## In2TeSe in R3m
PET-OMat-S+D3(BJ) (machine-learned potential) results
formation enthalpy: -0.37 eV/atom